First-principles data

Q: What does PBEsol give for a neutral Co-on-Cr antisite (CoCr) in CrCo3 (P63/mmc, no. 194) (Co-rich limit, 24-atom supercell) (remark: doubtful)?
A: The E_form is 0.4 eV.

Task: estimate the PET-OMat-S (machine-learned potential) result for a neutral Cd vacancy (site 2 of 2) in MgCd3Te4 (I-42m) (32-atom cell, from the pure elements).
Answer: E_form 2.5 eV

Q: What does r2SCAN+D3(BJ)-ATM give for the neutral Li interstitial (Li_i) in La2Y3LuO9 (P3m1, no. 156) (relative to the pure elements, supercell of 45 atoms) (remark: doubtful: it includes the strain energy of another functional's geometry)?
A: The E_form is 1.7 eV.

Task: estimate the r2SCAN-L result for a neutral Sb vacancy (VSb) (5-fold site) in Hf2SnSb3 (P-4m2, no. 115) (relative to the pure elements, supercell of 24 atoms) (remark: doubtful: it includes the strain energy of another functional's geometry).
Answer: E_form 2.3 eV

Task: estimate the r2SCAN-L result for a neutral Ta vacancy (VTa) (next to 2 Pd and 12 Ta) in Ta3Pd2 (I4/mmm, no. 139) (Pd-rich limit, 25-atom supercell) (remark: doubtful: it includes the strain energy of another functional's geometry).
Answer: E_form 2.6 eV

Q: What does r2SCAN give for the neutral Xe interstitial (Xe_i) in ZrPtAl (P-62c, no. 190) (relative to the pure elements, supercell of 36 atoms)?
A: The E_form is 10.9 eV.

Q: What does r2SCAN give for a neutral Rh-on-Ga antisite in RhZn2Ga (P63/mmc) (32-atom cell, from the pure elements) (remark: doubtful)?
A: The E_form is -0.3 eV.

Q: What does HSE06 give for a neutral N vacancy (VN) (site 1 of 8) in In3Al5N8 (Cm, no. 8) (relative to the pure elements, supercell of 48 atoms) (remark: doubtful: it includes the strain energy of another functional's geometry)?
A: The E_form is 3.3 eV.

Q: What does PBEsol give for a neutral Al interstitial in In2AlAsSb2 (I-4m2) (30-atom cell, from the pure elements)?
A: The E_form is 1.8 eV.

Q: What does r2SCAN give for a neutral Co vacancy (VCo) (next to 9 Co and 3 Zn) in Co3Zn (P-6m2, no. 187) (Zn-rich limit, 36-atom supercell)?
A: The E_form is 1.6 eV.

Task: estimate the r2SCAN result for a neutral H vacancy (VH) in K2NaRhH6 (P-3m1, no. 164) (relative to the pure elements, supercell of 30 atoms).
Answer: E_form 1.4 eV

Q: What does PBEsol give for a neutral Zr interstitial (Zr_i) in LaY14Zr (P4/mmm, no. 123) (relative to the pure elements, supercell of 32 atoms)?
A: The E_form is 2.1 eV.

Task: estimate the PBEsol result for a neutral Y vacancy in YRu2Zn2C (P4/mmm) (24-atom cell, from the pure elements).
Answer: E_form 4.5 eV

Task: estimate the PBEsol result for a neutral N vacancy (VN) (next to 6 Ta) in Ta2WCN2 (P3m1, no. 156) (relative to the pure elements, supercell of 24 atoms).
Answer: E_form 4.9 eV

Q: What does MACE-MPA-0 (machine-learned potential) give for a neutral Cu-on-As antisite in CaCu6As2 (P4/mmm) (36-atom cell, from the pure elements)?
A: The E_form is 0.8 eV.

Task: estimate the LAK result for a neutral Al-on-Rh antisite (AlRh) in Mg2RhAl3 (P63/mmc, no. 194) (relative to the pure elements, supercell of 36 atoms) (remark: doubtful: it includes the strain energy of another functional's geometry).
Answer: E_form 2.3 eV